First-principles data

Ge(100)-(2×1), with one OH and one H on each dimer, and every OH on the same side of the row, reaction O-H* + ZrCl4 → O-ZrCl3* + HCl (first ligand exchange), 1.28 nm² cell
functional: transition-state theory on HSE06-D3(BJ)//r2SCAN+rVV10
remark: r2SCAN+rVV10 missed its lab check on barriers
log10[k(100 °C)/s⁻¹], starting from the adsorbed state: 2.3
log10[k(200 °C)/s⁻¹], starting from the adsorbed state: 4.6
log10[k(300 °C)/s⁻¹], starting from the adsorbed state: 6.0
log10[k(400 °C)/s⁻¹], starting from the adsorbed state: 7.1

Si(001) 2×1 surface without co-adsorbates, reaction H* + H* → H2(g) (recombinative desorption) at facing atoms of two dimer rows (Si-H and Si-H), A = 2.36 nm² per surface cell
functional: transition-state theory on HSE06-D3(BJ)//r2SCAN+rVV10
remark: r2SCAN+rVV10 missed its lab check on barriers; a bare dimer is flat rather than buckled in some state; a spin crossing wasn't calculated; a state with two lone dangling bonds may have a lower, spin-polarized form; its electronic state is in doubt
log10(k/s⁻¹) at 400 °C: -4.8
log10(k/s⁻¹) at 600 °C: -0.6
log10(k/s⁻¹) at 800 °C: 2.1
log10(k/s⁻¹) at 1000 °C: 3.9

α-cristobalite SiO2(101) terminated by 4.9 non-geminal single silanol groups per nm², reaction O-H* + SiH3(NSi2H6) → O-SiH3* + disilazane (first ligand exchange), A = 1.63 nm² per surface cell
functional: transition-state theory on ωB97M-V//r2SCAN+rVV10
remark: r2SCAN+rVV10 missed its lab check on barriers
log10[k(300 °C)/s⁻¹], starting from the adsorbed state: 4.1
log10[k(400 °C)/s⁻¹], starting from the adsorbed state: 5.1

(2×1) phase of H-capped Si(001), reaction GeCl2(g) + H* → GeHCl2* (insertion in a surface bond) at a surface Ge atom next to Ge, in-plane supercell area of 2.36 nm²
functional: transition-state theory on rev-vdW-DF2//r2SCAN+rVV10
remark: not checked against measurements
base-10 log of the elementary-step rate constant, in s⁻¹, from the adsorbed initial state at 800 °C: 7.2
base-10 log of the elementary-step rate constant, in s⁻¹, from the adsorbed initial state at 1000 °C: 8.1

clean GaN(10-10) surface, reaction Ge (adatom) + Ga (top layer) → Ge (top layer) + Ga (adatom) (an adatom's exchange into the top layer), A = 1.32 nm² per surface cell
functional: transition-state theory on rev-vdW-DF2//r2SCAN+rVV10
remark: not checked against measurements
log10(k/s⁻¹) at 700 °C: 7.1
log10(k/s⁻¹) at 900 °C: 8.1
log10(k/s⁻¹) at 1100 °C: 8.7

hydroxylated m-HfO2(-111) (2.3 terminal OH nm⁻², 2.3 bridging OH nm⁻²), reaction O-H* + Hf(OtBu)4 → O-Hf(OtBu)3* + tBuOH (first ligand exchange), A = 1.31 nm² per surface cell
functional: transition-state theory on ωB97M-V//r2SCAN+rVV10
remark: r2SCAN+rVV10 missed its lab check on barriers; a higher saddle may lie on the way; crowded by its periodic images; the products lie above the transition state
log10[k(100 °C)/s⁻¹], starting from the adsorbed state: -3.2
log10[k(200 °C)/s⁻¹], starting from the adsorbed state: 0.2
log10[k(300 °C)/s⁻¹], starting from the adsorbed state: 2.4
log10[k(400 °C)/s⁻¹], starting from the adsorbed state: 4.0

otherwise uncovered (10-10) surface of GaN, reaction CH3* + H* → CH2* + H2(g) (elimination from an adsorbed fragment; the group's H leaves with the other site's H) at two bonded surface atoms (Ga-CH3 and N-H), A = 1.32 nm² per surface cell
functional: transition-state theory on rev-vdW-DF2//r2SCAN+rVV10
remark: not checked against measurements
log10(k/s⁻¹) at 700 °C: -7.6
log10(k/s⁻¹) at 900 °C: -4.0
log10(k/s⁻¹) at 1100 °C: -1.4

uncovered Ag(111) surface, reaction MoO2Cl2 → MoO2Cl* + Cl* (dissociative adsorption), A = 1.15 nm² per surface cell
functional: transition-state theory on r2SCAN+rVV10
remark: this method missed its lab check on barriers; the saddle may be that of another motion
log10 of the rate constant in s⁻¹ from the start of the path at 100 °C: 11.2
log10 of the rate constant in s⁻¹ from the start of the path at 200 °C: 11.4
log10 of the rate constant in s⁻¹ from the start of the path at 300 °C: 11.6
log10 of the rate constant in s⁻¹ from the start of the path at 400 °C: 11.7